| formula | symmetry | case | functional | remark | result |
|---|---|---|---|---|---|
| Ni7Al(100) surface | #139 | 7.0 Å film | DFT-r2SCAN | - | electronic density of states near the Fermi level (within about 0.2 eV) 1.024 states/eV per atom; spin polarisation in the vicinity of the Fermi level -64.45 %; max. atomic spin moment m_s 0.804 μB |
| Fe5CoPt4 | Pmmm | (110) surface, 4.3 Å film | DFT-PBEsol | - | electronic density of states near the Fermi level (within about 0.2 eV) 0.931 states/eV per atom; spin polarisation in the vicinity of the Fermi level -66.56 %; max. atomic spin moment m_s 3.177 μB |
| Ti2NbZn3 | #123 | - | LDA+SOC | - | electronic density of states near the Fermi level (within about 0.2 eV) 0.957 states/eV per atom |
| ZrTiMo2C4(010) surface | #12 | 7.7 Å film | v2-sregTM | - | electronic density of states near the Fermi level (within about 0.2 eV) 0.534 states/eV per atom |
| YCo2Si2(100) surface | #139 | 7.7 Å film | DFT-r2SCAN | - | electronic density of states near the Fermi level (within about 0.2 eV) 0.755 states/eV per atom |
| RuCo4Al5 | P4/mmm | (101) surface, 11.2 Å film | r2SCAN+rVV10 | - | electronic density of states near the Fermi level (within about 0.2 eV) 0.345 states/eV per atom; spin polarisation in the vicinity of the Fermi level 12.62 %; max. atomic spin moment m_s 1.905 μB |
| Co3NiSiGe(100) surface | #31 | 5.5 Å film | DFT-HSE06 | - | electronic density of states near the Fermi level (within about 0.2 eV) 0.221 states/eV per atom; spin polarisation in the vicinity of the Fermi level 28.23 %; max. atomic spin moment m_s 1.889 μB |
| Sc4PdNi3 | R-3m | (10-10) surface, 5.2 Å film | DFT-HSE06 | - | electronic density of states near the Fermi level (within about 0.2 eV) 0.500 states/eV per atom |
| La2SnO | - | (001)-oriented film, about 9 Å thick (on the ordered crystal's own axes), with Y for the outermost La | DFT-r2SCAN | - | electronic density of states near the Fermi level (within about 0.2 eV) 0.227 states/eV per atom |
| FePd3Cu | #63 | - | GAM | - | electronic density of states near the Fermi level (within about 0.2 eV) 0.528 states/eV per atom; spin polarisation in the vicinity of the Fermi level -52.26 %; max. atomic spin moment m_s 3.348 μB |
| Pt2Zn4AlSi(11-20) surface | #187 | 6.3 Å film | DFT-HSE06 | - | electronic density of states near the Fermi level (within about 0.2 eV) 0.304 states/eV per atom |
| AgInBi(110) surface | #216 | 9.6 Å film | DFT-r2SCAN | doubtful | electronic density of states near the Fermi level (within about 0.2 eV) 0.539 states/eV per atom |
| LaGa3 | C2/m | (010) surface, 10.6 Å film | DFT-r2SCAN | - | electronic density of states near the Fermi level (within about 0.2 eV) 0.375 states/eV per atom |
| TaMoB | Cmcm | (001) surface, 6.3 Å film | DFT-r2SCAN | - | electronic density of states near the Fermi level (within about 0.2 eV) 0.498 states/eV per atom |
| Fe2CoPdNi2 | - | (100) film, about 11 Å thick (on the ordered crystal's own axes), with Mn for the outermost Ni | HSE12s | - | electronic density of states near the Fermi level (within about 0.2 eV) 0.284 states/eV per atom; spin polarisation in the vicinity of the Fermi level -17.64 %; max. atomic spin moment m_s 4.373 μB |
| YAu2In | - | (110)-oriented film, about 7 Å thick, with Hg for the outermost Au | v2-sregTM | doubtful | electronic density of states near the Fermi level (within about 0.2 eV) 0.723 states/eV per atom |
| FeCoNi2 | #164 | - | DFT-HSE06 | doubtful: the run may have ended in a false, metastable or unconverged electronic or spin state | electronic density of states near the Fermi level (within about 0.2 eV) 0.479 states/eV per atom; spin polarisation in the vicinity of the Fermi level -55.16 % |
| TaMoAs2(10-10) surface | #164 | 5.7 Å film | r2SCAN+SOC | - | electronic density of states near the Fermi level (within about 0.2 eV) 0.764 states/eV per atom |
| Mg4Pd5Cu(110) surface | #123 | 8.9 Å film | HSE12 | doubtful | electronic density of states near the Fermi level (within about 0.2 eV) 0.319 states/eV per atom |
| LaYSeS | #160 | - | r2SCAN+SOC | - | electronic density of states near the Fermi level (within about 0.2 eV) 0.417 states/eV per atom; avg. Fermi velocity v_F 4.830 10⁵ m/s |
| Hf2CrN3 | Immm | (001) surface, 18.4 Å film | DFT-PBEsol | - | electronic density of states near the Fermi level (within about 0.2 eV) 0.317 states/eV per atom; spin polarisation in the vicinity of the Fermi level -2.96 %; max. atomic spin moment m_s 2.276 μB |
| TiCrN | #129 | - | DFT (LDA) | - | electronic density of states near the Fermi level (within about 0.2 eV) 0.603 states/eV per atom |
| Pt3Zn2 | - | (0001)-oriented film, about 11 Å thick ({111} on the underlying cubic axes), with Ir for the outermost Pt | DFT-HSE06 | - | electronic density of states near the Fermi level (within about 0.2 eV) 0.591 states/eV per atom |
| Ru2Co3Ni(11-20) surface | #156 | 7.8 Å film | DFT-PBEsol | - | electronic density of states near the Fermi level (within about 0.2 eV) 1.356 states/eV per atom; spin polarisation in the vicinity of the Fermi level -41.72 %; max. atomic spin moment m_s 1.944 μB |
| BaY4In5(101) surface | #123 | 11.1 Å film | DFT-HSE06 | doubtful | electronic density of states near the Fermi level (within about 0.2 eV) 0.616 states/eV per atom |
| YNi2Al2 | #139 | - | DFT (LDA) | - | electronic density of states near the Fermi level (within about 0.2 eV) 0.834 states/eV per atom |
| Sc4Pt2AgZn(11-20) surface | #166 | 11.6 Å film | optPBE-vdW | - | electronic density of states near the Fermi level (within about 0.2 eV) 0.765 states/eV per atom |
| Ca4Mg3 | R-3 | (11-20) surface, 14.9 Å film | DFT-HSE06 | - | electronic density of states near the Fermi level (within about 0.2 eV) 0.776 states/eV per atom |
| Ti3Pd4In2 | P-3m1 | (10-10) surface, 7.7 Å film | DFT-r2SCAN | - | electronic density of states near the Fermi level (within about 0.2 eV) 0.782 states/eV per atom; spin polarisation in the vicinity of the Fermi level 2.01 %; max. atomic spin moment m_s 0.909 μB |
| TmNi2P2 | #139 | - | DFT-r2SCAN | - | electronic density of states near the Fermi level (within about 0.2 eV) 0.862 states/eV per atom; spin polarisation in the vicinity of the Fermi level -58.74 %; max. atomic spin moment m_s 1.570 μB |
| Rh4Pd(001) surface | #71 | 13.5 Å film | DFT-HSE06 | - | electronic density of states near the Fermi level (within about 0.2 eV) 1.066 states/eV per atom |
| Ti4InSiC2 | #187 | - | r2SCAN+SOC | - | electronic density of states near the Fermi level (within about 0.2 eV) 0.376 states/eV per atom |